DFT results

Compound; Symmetry; Method; Average volume per atom [Å3/atom]
Pb3Ge2Sn; I-4m2; SevenNet-0 (machine-learned potential); 35.5